Simulation summary

Compound; Space group; System; Method; Result
Mo1 O12 Te3; P4/mmm; -; DFT-r2SCAN; electron effective mass 0.37 m₀
WTaCo6 intermetallic; P-6m2; -; DFT-PBE; volume 11.7 A^3/atom
Ni3Cu3Al2 intermetallic; P-4m2; (110)-plane biaxial strain: -0.5%; EAM (force field); volume 12.6 A^3/atom
RhTe2 (rhodium telluride); Pnnm; -; DFT-PBEsol; lowest optical phonon frequency at Γ (imaginary shown as negative) 79.39 cm-1